otherwise H-passivated (110) surface of Si, band of the Si-Cl stretch of Cl bonded to Si (mixed with the motion of the slab's own bonds; one mode per cell) at the reacting site after the step GaCl3(g) → GaCl2* + Cl* (at two bonded surface atoms (bare Si and bare Si)), 1.3 nm² surface cell | rev-vdW-DF2 (remark: not checked against measurements; the product may have lower forms) | out-of-plane IR intensity per cell 7.0 km/mol
*SiBr2CH3 → *SiBrCH3 + *Br on Mo5Si3(110) (Si-terminated) | rev-vdW-DF2 (remark: not checked against measurements) | reaction energy with each species adsorbed separately -0.93 eV
orthorhombic molybdenum trioxide, Al on the Mo site (Al(Mo)) | HSE06 (remark: this charge state isn't settled) | closest aluminum–oxygen distance, charge state -2 1.77 angstrom | magnitude of the Al displacement from its lattice site for defect charge -2 0.17 angstrom
gaseous MoF5(hmds), name: (bis(trimethylsilyl)amido)pentafluoromolybdenum | binary-encounter-Bethe (BEB) theory on Hartree-Fock orbitals with an ωB97M-V threshold (remark: not checked against measurements) | Maxwellian-averaged ionization rate coefficient at an electron temperature of 2 eV 2.4e-16 m³/s | Maxwellian-averaged ionization rate coefficient at an electron temperature of 3 eV 2.7e-15 m³/s | Maxwellian-averaged ionization rate coefficient at an electron temperature of 5 eV 2.4e-14 m³/s | Maxwellian-averaged ionization rate coefficient at an electron temperature of 10 eV 1.6e-13 m³/s
HfZrO4 (Pc), Rh on Hf's site, polar orthorhombic phase, Hf and Zr in alternate (001) planes, charge 0, spin 1/2, about C1 symmetry, nucleus: Rh with 6 O at 1.94 to 2.09 Å, part of the defect and with the most spin | DD-PBE0 on HSE06 geometries | Voronoi spin population of the atom 0.698 electrons
Ar at the Σ9 (221)[1-10] symmetric tilt grain boundary in bcc Mo, substituting on the most compressed Mo site, one solute atom per 0.89 nm² | r2SCAN (remark: this method missed its lab check; the solute relaxes over 1 Å off that site) | ΔE_seg (bulk Mo substitutional reference, negative = exothermic segregation) -1.97 eV
CHCO* → CHC* + O* on Rh(100) | rev-vdW-DF2 (remark: this method missed its lab check) | energy barrier for the surface reaction from the adsorbed initial state 1.77 eV
Cl adsorbed on clean Ir(100), coverage 3.4 nm⁻², removal of one surface atom as IrCl3(g), 1.18 nm² supercell | r2SCAN+rVV10 (remark: not checked against measurements; an upper bound) | lowest removal energy found among the sites, with any ligands supplied by the surface 8.17 eV
single interstitial Ga atom in a-Cu50Zr50, atom relaxed after insertion at the largest voids, unweighted mean over sites | PBEsol on r2SCAN geometries (remark: not checked against measurements; a learned potential made the glass; other atoms move most in some hops) | saddle-point energy of the lowest-barrier hop relative to bulk Ga 0.19 eV
the reaction CH3CO* → CH3C* + O* on Al-terminated NiAl(100) | RPBE//rev-vdW-DF2 | energy barrier for the surface reaction from the adsorbed initial state 0.35 eV
C (Fd-3m), Ir on C's site, net spin 0 μB at charge +1 and 1 μB at charge 0 | HSE06 | configuration-coordinate difference ΔQ between the q = +1 and q = 0 equilibrium geometries 1.80 amu^½ Å | largest single-atom relaxation between charge states +1 and 0 0.13 angstrom
wurtzite gallium nitride (P6_3mc, #186), As on the N site neighboring a H interstitial defect (As(N)–H(i)), charge 0, spin 1/2, about Cs symmetry, nucleus: Ga with 1 H at 1.82 Å and 3 N at 1.96 to 1.97 Å, with the most spin | HSE06 (remark: this charge is never the stable one; the isotropic part lacks core polarization) | principal value of A(⁶⁹Ga) closest to zero 2255 MHz | intermediate-magnitude principal value of the ⁶⁹Ga hyperfine tensor 2256 MHz | principal value of A(⁶⁹Ga) with the greatest magnitude 2556 MHz
V_O with added H near the a-HfO2/a-Al2O3 interface, d_int = 0.1 Å (in a-Al2O3, from interface #1) | HISS (remark: one site in one model; a metastable level in HSE06; the glass itself may hold the carrier; the passivant doesn't stay bonded at the defect; its depth differs with its charge; the same calculation in HSE06 missed its lab check) | defect level (+3/+2) above E_V of a-HfO2 5.55 eV
monoclinic HfO2 (P21/c), Lu on Hf's site next to Sc on Hf's site, charge -1, spin 1/2, about C1 symmetry | PBEsol on HSE06 geometries (remark: this charge is never the stable one) | spin population summed over all Hf atoms -0.03 electrons | spin population summed over all Lu atoms 0.01 electrons | spin population summed over all O atoms 1.03 electrons | spin population summed over all Sc atoms -0.01 electrons
Al0.75Sc0.25N in the flat-constrained layered hexagonal phase containing charge-compensating vacancies on 2.08% of cation sites and 2.08% of N sites, 0 GPa, Al35Sc12N47 quasirandom supercell, single configuration | r2SCAN+rVV10 (remark: the same calculation in HSE06 missed its lab check) | calculated band-gap energy (counting any defect levels) 1.66 eV
alpha-alumina, Be on the Al site (Be(Al)), net spin moment: 2 μB for charge +1, 1 μB for charge 0 | HSE06 | charge-state transition level (+1/0) referenced to the VBM 0.83 eV | charge-state transition level (+1/0) under the CBM 7.28 eV